First-principles data

At the r2SCAN+rVV10 level, monolayer AgLaP2S6 with a CuInP2S6-type structure (relaxed from a polar start, dipole pointing down) (remark: not checked against measurements; another form is lower than the polar one) shows a calculated band gap of 2.70 eV. At the r2SCAN with a full core hole level, an O atom (neighbours Ga at 1.81 Å (which has 4 O), Ga at 1.92 Å (5 O), Ga at 1.97 Å (5 O)) in amorphous indium gallium zinc oxide with an atomic ratio of In:Ga:Zn = 1:4:1 (defect-free, quenched sample 8, 1 eV broadening, energy scale calibrated to ZnO's measured peak) (remark: such values missed their lab check; a learned potential made the glass) shows an O K-edge onset energy (σ = 0.25 Mb) of 532.19 eV, an E_centroid (O K-edge XAS, 528–548 eV) of 538.88 eV, a photon energy of the 1st of 2 absorption maxima at the oxygen K edge of 534.6 eV and an O K-edge XAS peak position (peak 2 of 2) of 539.3 eV. According to DFT-r2SCAN, an In atom (bonded to 5 O; 3.42 Å from the defect) at an O vacancy (charge +2; the missing O was bonded to 2 In and 2 Zn; nearest metals Zn at 2.1 Å, Zn at 2.5 Å, In at 2.5 Å, Zn at 2.9 Å and In at 2.9 Å) in amorphous indium zinc oxide with an atomic In:Zn ratio of 1:3 (remark: not checked against measurements; a learned potential made the glass; includes a lasting rearrangement of the glass; without the cell's charged background, about 0.2 eV higher per unit of positive charge; with the core hole its sign may differ) has an In 1s XPS binding energy shift (initial-state approximation) referenced to the mean of all In sites in the defect-free film of -0.02 eV and an initial-state chemical shift of the In 1s XPS binding energy from the same atom's defect-free value of 0.00 eV. According to HISS, Sn_La in hexagonal La2O3 (P-3m1) (net spin 1 μB at charge 0 and 0 μB at charge -1) (remark: one charge is never the lowest (negative U)) has a configuration-coordinate difference ΔQ between the q = 0 and q = -1 equilibrium geometries of 2.92 amu^½ Å and a max. atomic displacement, 0/-1 of 0.19 Å. According to r2SCAN+rVV10, the ligand transfer F* + TiCl4 → Cl* + TiFCl3, which hands Cl to a top In atom (originally bonded to 6 F; already with 2 Cl in place of as many F) on InF3(01-12) (1.17 nm² cell) (remark: the ligand ends on another atom) has a ΔE_ZPE for the reaction, from isolated reactants to isolated products of 0.00 eV. At the LC-ωPBE-D3(BJ)/SMD//B3LYP-D4 level, the aqueous cleavage of the Si-H bond of SiH-H on an edge of a ten-atom cage cut from silicon and capped with H, as on a (100) face (a cluster model of silicon) by water (helped by H3PO4) (3 further explicit waters, etchant at 1 mol/L, direct path with no adduct) (remark: this method missed its lab check) shows a complexation free energy at 25 °C (reactant complex minus separated reactants) of 21.3 kJ/mol, a free energy barrier measured from the isolated reactants at 25 °C for forming Si–O and breaking Si–H with 4 H transfers of 134.6 kJ/mol and a ΔGPC relative to isolated reactants (T = 25 °C) of -17.1 kJ/mol. According to DFT-r2SCAN, an O atom (bonded to 1 In and 2 Ga; 2.63 Å from the defect) (the higher in shift of 2 such) at an O vacancy holding two H (charge 0; as two H on metals; the missing O was bonded to 3 Ga; nearest metals Ga at 1.9 Å, Ga at 2.3 Å, Ga at 2.4 Å, Ga at 2.9 Å and Ga at 3.0 Å) in amorphous indium gallium oxide with an atomic In:Ga ratio of 1:2 (remark: not checked against measurements; a learned potential made the glass; with the core hole its sign may differ) has an O 1s XPS binding energy shift (initial-state approximation) referenced to the mean of all O sites in the defect-free film of -0.08 eV and an initial-state chemical shift of the O 1s XPS binding energy from the same atom's defect-free value of -0.16 eV. According to r2SCAN+rVV10, the band of the Ga-O stretch of OH bonded to Ga (mixed with the bend of OH bonded to two Zn; the lower in wavenumber of 2 such; 2 modes per cell) at the reacting site before the step O-H* + MoO2Cl2 → O-MoO2Cl* + HCl on amorphous InGaZnO4 surface carrying 6.9 × 10¹⁴ OH/cm² (1.2 nm² cell) (remark: such values missed their lab check in r2SCAN+rVV10; one small patch, and a learned potential made the glass) has an intensity-weighted band centre (harmonic) of 618 1/cm and a harmonic freq. (deuterated, H → D) of 523 1/cm. At the DFT-HSE06 level, Be on Al's site next to Ca on Al's site in wurtzite AlN (P63mc) (in its lowest form at each charge) (remark: not checked against measurements) shows a ΔE^f (q = 0, hydrostatic, ΔV/V0 = -1.5%) of 116 meV, a ΔE^f (q = 0, hydrostatic, ΔV/V0 = +1.5%) of -130 meV, a ΔE_form (-2% biaxial strain, (001) plane, q = 0) of 115 meV, a ΔE_form (+2% biaxial strain, (001) plane, q = 0) of -275 meV, a change in defect formation energy at -1% strain under uniaxial stress along [100] for charge state 0, most favorable orientation of -70 meV and a change in defect formation energy at +1% strain under uniaxial stress along [100] for charge state 0, most favorable orientation of -110 meV. According to LAK on r2SCAN geometries, a Ga atom (bonded to 5 O; 2.36 Å from the defect) at an O vacancy holding one H (charge +1; as H on metal; the missing O was bonded to 1 Ga and 3 Zn; nearest metals Zn at 1.9 Å, Zn at 1.9 Å, Ga at 2.4 Å, Zn at 3.0 Å and Ga at 3.4 Å) in amorphous In-Ga-Zn oxide (In:Ga:Zn = 1:3:2) (remark: such values missed their lab check; a learned potential made the glass) has a nuclear quadrupole coupling constant C_Q of ⁷¹Ga of 28.0 MHz. According to harmonic transition-state theory on r2SCAN+rVV10//rev-vdW-DF2, the reaction HCOOH* → CHOH* + O* on Ru(0001) precovered with 9.8 O per nm² (1.02 nm² cell) (remark: the same calculation in rev-vdW-DF2 missed its lab check on clean surfaces' barriers; the barrier may be too high, as the path starts above the reactants' lowest state) has a log10 of the forward rate constant in s⁻¹ at 200 °C of -3.9, a log10 of the forward rate constant in s⁻¹ at 300 °C of -1.1, a log10 of the forward rate constant in s⁻¹ at 400 °C of 0.8, a log10 of the backward rate constant in site⁻¹ s⁻¹ at 300 °C and unit coverages of 5.2 and a log10 of the reactive uptake coefficient at 300 °C, excluding site blocking by the layer of -7.8. According to harmonic transition-state theory on RPBE//rev-vdW-DF2, the surface reaction SiHCH3_ads → CH3_ads + SiH_ads on Mo5Si3(110), Si termination has a log10 of the forward rate constant in s⁻¹ at 200 °C of -4.7, a log10 of the forward rate constant in s⁻¹ at 300 °C of -1.7, a log10 of the forward rate constant in s⁻¹ at 400 °C of 0.4 and a log10 of the backward rate constant in site⁻¹ s⁻¹ at 300 °C and unit coverages of 2.3.